Computed values

Formula; Space group; Case; Theory; Remark; Result
gaseous PdO2; -; name: palladium dioxide; binary-encounter-Bethe (BEB) theory on Hartree-Fock orbitals with an ωB97M-V threshold; "not checked against measurements; its ionization threshold is unsure; Hartree-Fock's electronic state may differ from DFT's; a ground state's spin is unsure; spin-contaminated"; "total electron ionization cross section at 100 eV 6.88 Å²; total electron ionization cross section at 200 eV 6.10 Å²; total electron ionization cross section at 500 eV 3.94 Å²; total electron ionization cross section at 1000 eV 2.48 Å²"
CH2NH(a) → CHNH(a) + H(a) on the Pt(111) facet; -; -; r²SCAN+rVV10//rev-vdW-DF2; the same calculation in rev-vdW-DF2 missed its lab check; "activation energy from the adsorbed reactant 0.76 eV; TS energy vs. gas-phase reactant -1.15 eV"
HgPbSr; P63mc, no. 186; structure optimized with r2SCAN; PBEsol + Boltzmann transport with a constant mean free path; the same calculation in r2SCAN missed its lab check; "single-band carrier concentration at 295 K from the absolute value of the mean RH 0.160 ×10²² cm⁻³; Hall mobility at 295 K normalized to a 1 nm mean free path 7.35 cm²/Vs"
the reaction RhCp(CO)2* + O* → Rh(cyclo[CCHCHCHCH])(CO)2* + OH* on Rh(211); -; -; r²SCAN+rVV10//rev-vdW-DF2; "this method puts whole depositions too far uphill; a bond is so stretched that an adsorbate may be little more than its pieces; the slab's lower magnetic state isn't used"; reaction energy E_rxn, non-interacting separate adsorbates -0.05 eV